First-principles data

compound	space group	case	measured	theory	remark	result
AlGa3P4	P-43m	-	-	GFN1-xTB (tight binding)	-	maximum zone-centre phonon frequency ω_max of the modelled cell 361.1 cm⁻¹; mixing energy relative to AlP and GaP in the F-43m structure -34.48 meV atom⁻¹
rhombohedral CuNiSeTe	#160	-	-	MACE-MPA-0 (machine-learned potential)	-	heat of formation -0.09 eV per atom
C54 titanium disilicide (100)	#70	6.0 Å thick film	TiSi2 (Fddd): work function 3.95 eV	DFT-PBE	-	work function Φ 3.99 eV
tetragonal ScYN2 (110)	#123	11.7 Å thick film	-	DFT-r2SCAN	doubtful: it includes the strain energy of another functional's geometry	surface energy γ 1.04 J/m²
hexagonal RbMgBO3	#194	neutral Rb monovacancy, simulation box of 36 atoms	-	DFT-r2SCAN	-	mean outward relaxation of the nearest neighbours around the defect -0.064 Å; maximum change in position of a host atom 0.136 Å
orthorhombic GeSiO4	#65	neutral Ge monovacancy, 24-atom supercell at +1.6% (001) epitaxial strain, {001} in tetragonal indexing	-	DFT-PBE	-	mean outward relaxation of the nearest neighbours around the defect 0.091 Å; maximum change in position of a host atom 0.142 Å
Al3AsSb2	Cm	neutral Sb vacancy, 30-atom cell	-	DFT-PBEsol	-	mean outward relaxation of the nearest neighbours around the defect -0.352 Å; maximum change in position of a host atom 0.703 Å
Li3Zn2SbO6	C2/m	(010) surface, 13.4 Å film	-	DFT (LDA)	-	avg. NN distance rNN 1.997 Å; distance between the top and bottom atomic planes of the slab 11.72 Å; shortest interatomic distance 1.905 Å
Au2O3	Fdd2	(010) surface, 6.4 Å film	-	DFT (LDA)	doubtful: it includes the strain energy of another functional's geometry	surface energy γ 1.60 J/m²
SnHfGe2	R3m	(11-20) surface, 6.5 Å film	-	DFT-PBE	doubtful: the cells may differ in a second way, such as a distortion that only some of them made, so their differences needn't come from the stated change	avg. NN distance rNN 2.696 Å; distance between the top and bottom atomic planes of the slab 4.693 Å; shortest interatomic distance 2.611 Å
rhombohedral HfZrCN	#160	neutral interstitial O, simulation box of 28 atoms	-	DFT-PBEsol	-	density of electronic states g(E) within roughly 0.4 eV on either side of the Fermi level 0.207 states/eV per atom
orthorhombic PtNiSi2	#26	-	-	r2SCAN+rVV10	doubtful: it includes the strain energy of another functional's geometry	heat of formation -0.59 eV per atom
trigonal GaAlPSb (11-20)	#156	8.3 Å thick film	-	DFT-r2SCAN	doubtful: it includes the strain energy of another functional's geometry	surface energy γ 0.49 J/m²
InGaAlN3	Cm	(010) surface, 4.9 Å film	-	DFT (LDA)	-	electron affinity (EA) 4.48 eV
alpha-germanium selenide	-	sheet, 3 layers thick	-	rev-vdW-DF2	doubtful	CBM effective mass 1.65 m_e
orthorhombic FeNiB (010)	#46	10.0 Å thick film	-	DFT-PBEsol	-	surface energy γ 3.21 J/m²